Computed values

Formula  Symmetry  Functional  G-modulus [GPa]  E [GPa]
Ta-W-Re-Ni compound Ta2W2Re3Ni2  I4/mmm  r2SCAN  138  360